DFT results

PBEsol on HSE06 geometries run on 4H-SiC, Ti_Si–Si_C center, S = 1/2 defect in 4H, Q = +3, occupying C_k and Si_k, ~Cs symmetry (remark: the ground state is unsure) finished: sum of C atomic spin populations = 0.20 electrons, sum of Si atomic spin populations = 0.28 electrons, sum of Ti atomic spin populations = 0.52 electrons